With a dielectric-dependent hybrid + SOC, we obtain for the β-AlxIn1−xGaO3 (x = 0.75)/β-AlGaO3 heterojunction, (−201) orientation, at the in-plane lattice constant of β-AlGaO3 a conduction band step from β-Al0.75In0.25GaO3 to β-AlGaO3 of 0.382 eV, a calculated band gap of β-Al0.75In0.25GaO3 of 5.64 eV and a calculated band gap of β-AlGaO3 of 6.33 eV. Calculations on the cadmium selenide/ZnxMg1−xTe (x = 0.3125) heterojunction, (001) orientation, at the in-plane lattice constant of ZnTe with HSE06 + SOC yield a conduction band step from CdSe to Zn0.3125Mg0.6875Te of 1.62 eV, a valence band step from Zn0.3125Mg0.6875Te to CdSe of -0.384 eV, a calculated band gap of CdSe of 1.38 eV and a calculated band gap of Zn0.3125Mg0.6875Te of 2.62 eV. With HSE06 + SOC, we obtain for the Si1−xSnx (x = 0.0625)/Ge1−xSnx (x = 0.125) heterojunction, (001) orientation, at the in-plane lattice constant of Si0.59Ge0.41 a conduction band step from Si0.9375Sn0.0625 to Ge0.875Sn0.125 of 0.369 eV, a valence band step from Ge0.875Sn0.125 to Si0.9375Sn0.0625 of -1.01 eV and a calculated band gap of Si0.9375Sn0.0625 of 0.910 eV. Calculations on the β-(AlxGa1−x)2O3 (x = 0.125)/β-(AlxGa1−x)2O3 (x = 0.625) heterojunction, (−201) orientation, at the in-plane lattice constant of β-AlGaO3 with a dielectric-dependent hybrid + SOC yield a conduction band step from β-Al0.25Ga1.75O3 to β-Al1.25Ga0.75O3 of 0.904 eV, a calculated band gap of β-Al0.25Ga1.75O3 of 5.46 eV and a calculated band gap of β-Al1.25Ga0.75O3 of 6.65 eV. Calculations on the aluminum arsenide/InxAl1−xP (x = 0.5) heterojunction, (001) orientation, at the in-plane lattice constant of GaAs with HSE06 + SOC yield a conduction band step from AlAs to In0.5Al0.5P of 0.00980 eV, a valence band step from In0.5Al0.5P to AlAs of 0.218 eV, a calculated band gap of AlAs of 1.97 eV and a calculated band gap of In0.5Al0.5P of 2.20 eV. Calculations on Si0.9375Ge0.0625/Si0.59375Ge0.40625 on Si0.625Ge0.375(001) with HSE06 + SOC yield a conduction band step from Si0.9375Ge0.0625 to Si0.59375Ge0.40625 of 0.301 eV, a valence band step from Si0.59375Ge0.40625 to Si0.9375Ge0.0625 of -0.210 eV, a calculated band gap of Si0.9375Ge0.0625 of 0.892 eV and a calculated band gap of Si0.59375Ge0.40625 of 0.984 eV. Calculations on Si/Ge0.9375Sn0.0625 on Si0.84Ge0.16(110) with HSE06 + SOC (remark: a layer has next to no gap) yield a conduction band step from Si to Ge0.9375Sn0.0625 of 0.0703 eV, a valence band step from Ge0.9375Sn0.0625 to Si of -1.13 eV, a calculated band gap of Si of 1.08 eV and a calculated band gap of Ge0.9375Sn0.0625 of 0.0207 eV. With HSE06 + SOC, we obtain for the In0.125Ga0.875As0.8125P0.1875/InxGa1−xP (x = 0.4375) heterojunction, (001) orientation, at the in-plane lattice constant of GaAs a conduction band step from In0.125Ga0.875As0.8125P0.1875 to In0.4375Ga0.5625P of 0.232 eV, a valence band step from In0.4375Ga0.5625P to In0.125Ga0.875As0.8125P0.1875 of 0.421 eV, a calculated band gap of In0.125Ga0.875As0.8125P0.1875 of 1.30 eV and a calculated band gap of In0.4375Ga0.5625P of 1.95 eV. Calculations on the GaAs1−xSbx (x = 0.4375)/InxGa1−xAs (x = 0.5625) heterojunction, (001) orientation, at the in-plane lattice constant of InP with HSE06 + SOC yield a conduction band step from GaAs0.5625Sb0.4375 to In0.5625Ga0.4375As of -0.431 eV, a valence band step from In0.5625Ga0.4375As to GaAs0.5625Sb0.4375 of 0.341 eV, a calculated band gap of GaAs0.5625Sb0.4375 of 0.690 eV and a calculated band gap of In0.5625Ga0.4375As of 0.601 eV. Calculations on the In0.4375Ga0.5625As0.9375Sb0.0625/indium phosphide heterojunction, (001) orientation, at the in-plane lattice constant of InP with HSE06 + SOC yield a conduction band step from In0.4375Ga0.5625As0.9375Sb0.0625 to InP of 0.306 eV, a valence band step from InP to In0.4375Ga0.5625As0.9375Sb0.0625 of 0.539 eV, a calculated band gap of In0.4375Ga0.5625As0.9375Sb0.0625 of 0.539 eV and a calculated band gap of InP of 1.38 eV. Calculations on the CdS0.375Se0.5625Te0.0625/Zn0.625Cd0.375Se0.375Te0.625 heterojunction, (001) orientation, at the in-plane lattice constant of ZnTe with HSE06 + SOC yield a conduction band step from CdS0.375Se0.5625Te0.0625 to Zn0.625Cd0.375Se0.375Te0.625 of 0.645 eV, a valence band step from Zn0.625Cd0.375Se0.375Te0.625 to CdS0.375Se0.5625Te0.0625 of -0.573 eV, a calculated band gap of CdS0.375Se0.5625Te0.0625 of 1.43 eV and a calculated band gap of Zn0.625Cd0.375Se0.375Te0.625 of 1.50 eV. With HSE06 + SOC, we obtain for the InxGa1−xAs (x = 0.5625)/InxAl1−xP (x = 0.5625) heterojunction, (001) orientation, at the in-plane lattice constant of InP a conduction band step from In0.5625Ga0.4375As to In0.5625Al0.4375P of 0.707 eV, a valence band step from In0.5625Al0.4375P to In0.5625Ga0.4375As of 0.531 eV, a calculated band gap of In0.5625Ga0.4375As of 0.601 eV and a calculated band gap of In0.5625Al0.4375P of 1.84 eV.